Simulation summary

LDA predicts that tetragonal titanium iron sulfide Ti4FeS4 (space group I4/m) has a density of electronic states g(E) within roughly 0.4 eV on either side of the Fermi level of 0.586 states/eV per atom, a spin polarization around the Fermi energy of -1.33 % and a maximum site-projected spin moment of 1.999 μB.